DFT results

The neutral O self-interstitial in orthorhombic IrIn2BiO8 [Cmmm, #65] (periodic cell with 24 atoms) was studied in r²SCAN (remark: not the ground state), where its total magnetization of the cell equals 3.997 μ_B and its maximum atom-resolved spin moment equals 0.929 μ_B. Mn substituting for Mg in β-NaFeO2-type MgSiN2 (1 of 8 replaced) was studied in LDA (remark: doubtful: it includes the strain energy of another functional's geometry), where its substitution energy equals 2.09 eV. Within r²SCAN, a neutral missing F atom in tetragonal RaCdSbF [P4/nmm, #129] (periodic cell with 32 atoms) is found to have an average outward displacement of the defect's nearest neighbors of 0.124 Å and a maximum atomic displacement in the host lattice of 0.127 Å. Within PET-OMAD-S (machine-learned potential), a neutral missing Ru atom in tetragonal LaRu2SiAs [I4mm, #107] (vs. pure elements, 25 atoms/cell) is found to have an E_form of 1.53 eV. Within PBEsol, Hg substituting for Cd in Cd3Zn4Se7 [R3] (1 in 6) is found to have a substitution energy of 0.74 eV. A neutral He interstitial in AuInSn [F-43m] (24-atom cell) was studied in TM (remark: doubtful), where its average DOS within approximately ±0.4 eV of the Fermi level equals 0.314 states/eV per atom. a hexagonal HfPdIn(10-10) slab [P-62m, #189] (6.6 Å thick) was studied in HSE06, where its work function equals 4.21 eV. monoclinic ZrSn3Se8 [P2/m, #10] was studied in HSE06+D3, where its theoretical band gap equals 0.83 eV. tetragonal TiTaIn2 [P4/mmm, #123] was studied in r²SCAN, where its heat of formation equals -0.06 eV/atom. tetragonal CuAl7 [P4/mmm, #123] was studied in r²SCAN (remark: doubtful), where its average DOS within approximately ±0.4 eV of the Fermi level equals 0.327 states/eV per atom. Within PBEsol, a tetragonal HfTaNb(100) slab [I4mm, #107] (5.0 Å thick) is found to have an E_surf of 2.21 J/m^2. Sb substituting for Te in 1T-SiTe2 [P-3m1] (1 in 36) was studied in r²SCAN+D3(BJ)-ATM (remark: doubtful), where its average DOS within approximately ±0.4 eV of the Fermi level equals 0.361 states/eV per atom. Zn substituting for Au in tetragonal Au2AgIn2Sn [P-4m2, #115] (1 of 8 replaced) was studied in PBEsol, where its average DOS within approximately ±0.4 eV of the Fermi level equals 0.347 states/eV per atom. Within r²SCAN+D3(BJ), Mo2Se3S [P-1] is found to have an average volume per atom of 20.8 Å³/atom. Within HSE06, the (110) surface of β-PtO2 [Pnnm] (12.7 Å film) (remark: doubtful: it includes the strain energy of another functional's geometry) is found to have an E_surf of 1.73 J/m^2. Within r²SCAN, a (10-10) film of Ta2NbP3 (about 10 Å thick ({11-20} on the underlying hexagonal axes)) is found to have an average DOS within approximately ±0.2 eV of the Fermi level of 0.409 states/eV per atom.